DFT results

RuGe2 (space group C2/m) (uniaxial strain ∥ [100]: +1%) was studied in DFT-HSE06 (remark: doubtful), where its calculated smallest direct gap equals 0.578 eV.
Within HSE06+D3(BJ), Sn4S6TeSe (space group P3m1) (remark: doubtful: it includes the strain energy of another functional's geometry) is found to have a ΔE_mix vs. P-3m1 Sn2S3Se and P-3m1 Sn2S3Te of 3.958 meV atom⁻¹.